Compound & Symmetry & System & Functional & Remark & m$_e$* [m₀] \\
\hline
ordered Cs$_{1.5}$Rb$_{0.5}$LiSb & Pm & - & DFT (PBEsol) & - & 0.18 \\
B3AlNAs3 & Amm2 & - & GFN1-xTB (tight binding) & - & 0.30 \\
lithium niobite (LiNbO$_2$) & - & - & r2SCAN meta-GGA & - & 1.66 \\
Rb2SiH5F & I4mm & - & DFT-LDA & - & 0.56 \\
Be$_3$HgTe$_4$ & P-43m, no. 215 & - & r2SCAN+rVV10 & - & 0.16 \\
SrSbS$_2$I & P2$_1$/m, no. 11 & - & r2SCAN meta-GGA & - & 0.35 \\
MgZnSiO$_4$ & Cm, no. 8 & - & DFT (PBEsol) & - & 0.37 \\
KCuC$_2$ & P4/mmm, no. 123 & - & HSE06 hybrid DFT & - & 0.58 \\
CuSe$_2$Cl & P2$_1$/c, no. 14 & two-dimensional crystal, 3 layers thick & r2SCAN+D3(BJ)-ATM & - & 1.02 \\
Hf2Ni2GaBi & I-42d & - & r2SCAN meta-GGA & - & 0.56 \\
CuAlSeS & Cc, no. 9 & - & DFT (PBEsol) & - & 0.16 \\
PbCl$_2$F & I4/mmm, no. 139 & - & DFT-LDA & - & 0.28 \\
YBi$_2$ScO$_6$ & P1, no. 1 & - & OFR2 & doubtful & 1.14 \\
Hf3Zr2S2Se8 & Cm & sheet, 1 layer & rVV10 & doubtful & 0.37 \\
Sr$_2$La$_2$CoTe$_2$O$_{12}$ & R-3, no. 148 & - & DFT (PBEsol) & doubtful: the gap is so narrow that the bands may be inverted & 6.41 \\
HfTiPt2Se8 & C2 & - & rVV10 & doubtful: the gap is so narrow that the bands may be inverted & 0.40 \\